First-principles data

Crystal, Symmetry, Theory, Result
Zr₃Ti₃GaBi₂, "P-62m, No. 189", r2SCAN meta-GGA, volumetric mass density 8.047 g cm⁻³; mean nearest-neighbor separation 2.759 Å; unit cell dimension a 7.347 Å; lattice parameter c 3.995 Å; average distance between Bi and its 9 nearest neighbours 2.990 Å
Sn₆Te₃Se₂, "C2/m, No. 12", r2SCAN meta-GGA, volumetric mass density 6.254 g cm⁻³; mean nearest-neighbor separation 2.946 Å; unit cell dimension a 7.033 Å; b-axis lattice constant 13.85 Å; lattice parameter c 7.459 Å; conventional unit-cell parameter β 113.7 deg